{"compound": "monoclinic MgCuO2", "space_group": "P2_1/m", "system": "Ga-for-Cu substitution (site 2 of 2), sublattice concentration 1/8", "method": "PBEsol", "energy of substitution [eV]": -2.79}
{"compound": "hexagonal MoC", "space_group": "P6_3/mmc", "system": "Sn-for-Mo substitution, sublattice concentration 1/18", "method": "PBE", "remark": "doubtful: it includes the strain energy of another functional's geometry", "energy of substitution [eV]": 4.75}
{"compound": "orthorhombic LaSbO4", "space_group": "Pbcn", "system": "Ta-for-Sb substitution, sublattice concentration 1/8", "method": "PBEsol", "energy of substitution [eV]": -5.19}
{"compound": "GeP", "system": "Si substituting for Ge (site 3 of 3) in a sheet, 1 in 18", "method": "PBE+D3", "remark": "doubtful: it includes the strain energy of another functional's geometry", "energy of substitution [eV]": -0.32}
{"compound": "antifluorite K2S", "system": "As-for-S substitution, sublattice concentration 1/8", "method": "PBEsol", "remark": "doubtful: it includes the strain energy of another functional's geometry", "energy of substitution [eV]": 3.11}
{"compound": "TiTaC2", "space_group": "Pmmn", "system": "W substituting for Ti, 1 in 8", "method": "PBEsol", "energy of substitution [eV]": 1.88}
{"compound": "cubic Ge3N4", "space_group": "I-43d", "system": "O-for-N substitution, sublattice concentration 1/16", "method": "PBE", "remark": "doubtful", "energy of substitution [eV]": -0.70}
{"compound": "cubic Hf2Mn", "space_group": "Fd-3m", "system": "Mg-for-Mn substitution, sublattice concentration 1/8", "method": "SevenNet-l3i5 (machine-learned potential)", "energy of substitution [eV]": 1.26}
{"compound": "trigonal Mg2Zn4S3Se3", "space_group": "P3m1", "system": "Cu-for-Zn substitution (site 2 of 4), sublattice concentration 1/12", "method": "r2SCAN", "energy of substitution [eV]": 2.06}
{"compound": "tetragonal ordered Cd0.5Hg0.5Te", "space_group": "P-4m2", "system": "Li-for-Cd substitution, sublattice concentration 1/8", "method": "PET-OMat-S (machine-learned potential)", "energy of substitution [eV]": -0.47}
{"compound": "orthorhombic Pb3Hf3N8", "space_group": "Imm2", "system": "C-for-N substitution (site 4 of 4), sublattice concentration 1/16", "method": "MACE-MPA-0 (machine-learned potential)", "energy of substitution [eV]": 2.92}
{"compound": "trigonal ordered Ge0.125Si0.875", "space_group": "P3m1", "system": "Bi-for-Ge substitution, sublattice concentration 1/4", "method": "LDA", "remark": "doubtful: it includes the strain energy of another functional's geometry", "energy of substitution [eV]": 1.52}
{"compound": "rhombohedral ordered In0.5Al0.5Sb", "space_group": "R3m", "system": "Ge-for-Al substitution, sublattice concentration 1/7", "method": "PBEsol", "remark": "doubtful", "energy of substitution [eV]": 0.87}
{"compound": "trigonal Pb6SeTe5", "space_group": "P-3m1", "system": "Bi-for-Pb substitution (site 3 of 3), sublattice concentration 1/18", "method": "AM05", "remark": "doubtful: it includes the strain energy of another functional's geometry", "energy of substitution [eV]": 0.99}
{"compound": "tetragonal RuNiSi4", "space_group": "P4/mmm", "system": "Mn-for-Ru substitution, sublattice concentration 1/4", "method": "vdW-DF-cx", "remark": "doubtful: it includes the strain energy of another functional's geometry", "energy of substitution [eV]": 0.51}
{"compound": "Ti3AlC2 MAX phase", "system": "vanadium-for-Ti substitution (3-fold site), sublattice concentration 1/24", "method": "r²SCAN+rVV10", "energy of substitution [eV]": 0.43}
{"compound": "antifluorite Li2Se", "space_group": "Fm-3m", "system": "As substituting for Se, 1 in 16", "method": "r²SCAN+D4", "energy of substitution [eV]": 3.36}
{"compound": "ThO2", "space_group": "I4/mmm", "system": "Cl substituting for O, under -2% of biaxial strain in the (001) plane, 1 in 16", "method": "r²SCAN+D3(BJ)-ATM", "energy of substitution [eV]": 7.54}
{"compound": "triclinic ordered AlP0.75Sb0.25", "space_group": "P1", "system": "S-for-P substitution (site 2 of 3), sublattice concentration 1/12", "method": "r²SCAN+D3(BJ)", "remark": "doubtful: it includes the strain energy of another functional's geometry", "energy of substitution [eV]": 0.19}
{"compound": "monoclinic Ag2PdO2", "space_group": "C2/m", "system": "Bi-for-Pd substitution, sublattice concentration 1/7", "method": "SevenNet-0 (machine-learned potential)", "energy of substitution [eV]": -0.96}
{"compound": "orthorhombic TaNbO5", "space_group": "Pmm2", "system": "Mo-for-Nb substitution (site 1 of 2), sublattice concentration 1/4", "method": "PBE", "energy of substitution [eV]": 3.15}
{"compound": "Al2AsP", "space_group": "P-4m2", "system": "Ga substituting for Al, 1 in 16", "method": "revPBE+D3(BJ)", "remark": "doubtful: it includes the strain energy of another functional's geometry", "energy of substitution [eV]": 0.25}
{"compound": "orthorhombic NaCdSb", "space_group": "Pnma", "system": "Ga-for-Cd substitution, sublattice concentration 1/8", "method": "r2SCAN", "energy of substitution [eV]": 0.69}
{"compound": "orthorhombic TaTi3Si4", "space_group": "Pmmm", "system": "Al-for-Si substitution (site 1 of 2), sublattice concentration 1/16", "method": "SCAN", "remark": "doubtful: it includes the strain energy of another functional's geometry", "energy of substitution [eV]": 0.16}